AgO [P42/mmc, no. 131], spin-orbit: if heavy by anisotropic Eliashberg theory in r²SCAN → superconducting temperature by anisotropic Eliashberg theory in r2SCAN, with any correction for spin-orbit coupling 12.4 K
Zr4RhN2 [I4/mmm, no. 139], spin-orbit: if heavy by anisotropic Eliashberg theory in r²SCAN → superconducting temperature by anisotropic Eliashberg theory in r2SCAN, with any correction for spin-orbit coupling 8.7 K